DFT results

Task: estimate the r2SCAN result for an O atom (bonded to 1 In, 1 Ga and 1 Zn; 2.87 Å from the defect) at an O vacancy holding one H (charge +1; as H on metal; the missing O was bonded to 1 In, 1 Ga and 2 Zn; nearest metals Zn at 1.8 Å, In at 2.2 Å, Zn at 2.3 Å, Zn at 3.0 Å and Ga at 3.1 Å) in non-crystalline InGaZnO4 formed by cooling at 3 kelvin per picosecond (remark: not checked against measurements; a learned potential made the glass; without the cell's charged background, about 0.2 eV higher per unit of positive charge; with the core hole its sign may differ).
Answer: initial-state O 1s binding-energy shift (relative to its element's mean in the defect-free film) -0.14 eV and initial-state O 1s binding-energy shift (relative to the same atom without the defect) 0.13 eV